Simulation summary

* a-HfO$_2$ with an OH site density of 6.7 sites/nm², reaction CoCp(CO)2 → Co(C5H5)(CO)* + CO (CoCp(CO)2 = dicarbonyl(cyclopentadienyl)cobalt), supercell area of 1.19 nm²: r2SCAN+rVV10 (remark: one patch of a glass that a learned potential made; other bonds change too; the saddle may be that of another motion) partial charge of the reacting O atom at the transition state from Bader analysis -1.33 e, partial charge of the reacting Co atom at the transition state from Bader analysis 0.70 e, partial charge of the reacting C atom at the transition state from Bader analysis 1.12 e